{"compound": "OsZrB", "space_group": "I4_1md", "method": "r2SCAN", "volumetric mass density [g cm⁻³]": 10.88, "decomposition energy (negative if stable) [meV/atom]": 425, "cohesive energy [eV atom⁻¹]": 6.99, "N(EF) [per eV per atom]": 0.76}